Computed values

amorphous InGaZnO4 of low density (5.24 g/cm³), O atom (bonded to 1 In, 2 Ga and 1 Zn at 1.89 to 2.42 Å), defect-free, quenched sample 2 by r2SCAN meta-GGA (remark: such values missed their lab check; a learned potential made the glass) → quadrupole coupling C_Q of ¹⁷O -2.66 MHz, field-gradient asymmetry η 0.50
the gas-phase dissociation Hf(EtCp)(NMe2)2 → Hf(NMe2)2 + EtCp by B2GP-PLYP-D3(BJ)//ωB97X-D3(BJ) (remark: not checked against measurements) → bond dissociation energy at 0 K 4.33 eV